Formula, Symmetry, Theory, Result
TbNiC2, Amm2, DFT-r2SCAN, mean Bader charge on terbium atoms 1.77 e; mean Bader charge on nickel atoms 0.11 e; mean Bader charge on carbon atoms -0.94 e
SnCs3PS7, #2, r2SCAN+rVV10, minimum P–S interatomic distance 1.99 Å; shortest S–S distance 2.05 Å; minimum Sn–S interatomic distance 2.33 Å; minimum Cs–S interatomic distance 3.44 Å
ZnMg14Si, #187, DFT-r2SCAN, formation energy 0.03 eV atom⁻¹
CSO3ClF3, #14, r2SCAN+rVV10, energy above the hull (EAH) 69 meV per atom; cohesive energy per atom 4.02 eV atom⁻¹; mass density 2.36 g/cc
Pd3MnSr2Sb4, #115, DFT-r2SCAN, V/N 23.8 A^3/atom
Bi2RuSc6, #189, DFT-r2SCAN, absorption cross section per unit volume of a small sphere in water from 400 to 700 nm 13 μm²/μm³; absorption cross section per unit volume of a small sphere in water from 700 to 1350 nm 7.0 μm²/μm³
ZnAuMg6, #139, DFT-r2SCAN, EFG tensor eigenvalue V_zz for Zn -0.61 ×10²¹ V/m²; asymmetry parameter η of the Zn EFG tensor 0.00; unsigned quadrupole coupling constant (QCC) of Zn 1.80 MHz; position of the highest-frequency peak in the zinc NQR spectrum 0.540 MHz
Al2GaN3, #9, DFT-r2SCAN, n-type DOS effective mass 0.31 m_0; effective density of states for electrons at T = 300 K 4.3e+18 per cm³; E_CB2 − E_CB1 2.23 eV; m_h* 1.3 m_0; hole DOS effective mass 4.9 m_0; N_v at 300 K 2.7e+20 per cm³
C12H16N2O4S, C2, DFT-r2SCAN, r²SCAN energy gap without spin-orbit interaction 4.07 eV
HgRb2TeO4, #82, r2SCAN+rVV10, calculated minimum direct energy gap 3.32 eV; calculated electronic band gap E_g with SOC included 3.13 eV
AgMgTe2, Amm2, r2SCAN+rVV10, calculated band gap 0.00 eV
Mg2ZnGa3, Fmmm, DFT-r2SCAN, CIELAB lightness 93; color coordinate a* -2; CIE 1976 b* coordinate 1; C*_ab 2